{"formula": "ordered Sr0.5Ca0.5O2", "sg": "P2/c", "xc": "HSE06, of the electrons alone, at long wavelengths", "double refraction": 0.124, "refractive index (RI)": 1.698}
{"formula": "Ga2As2Te5", "sg": "P-3m1", "xc": "r2SCAN, of the electrons alone, at long wavelengths", "double refraction": 1.861, "refractive index (RI)": 5.000}
{"formula": "Ca2MgN2", "sg": "Cmc2_1", "xc": "r2SCAN, of the electrons alone, at long wavelengths", "double refraction": 0.088, "refractive index (RI)": 2.365}
{"formula": "LaBr4O2(ClO2)", "sg": "P-1", "xc": "r2SCAN, of the electrons alone", "double refraction": 0.836, "refractive index (RI)": 2.076}
{"formula": "NaSbTe2", "sg": "R-3m", "xc": "r2SCAN, of the electrons alone", "double refraction": 1.357, "refractive index (RI)": 3.766}
{"formula": "LaBi3S6", "sg": "P21/m", "xc": "r2SCAN, of the electrons alone, at long wavelengths", "double refraction": 0.216, "refractive index (RI)": 3.092}
{"formula": "ordered Sr0.75Ca0.25Br2", "sg": "Pm-3m", "xc": "r2SCAN, of the electrons alone", "double refraction": 0.000, "refractive index (RI)": 1.787}
{"formula": "LuAgTe2", "sg": "I4_1/amd", "xc": "r2SCAN, of the electrons alone, at long wavelengths", "double refraction": 0.203, "refractive index (RI)": 3.277}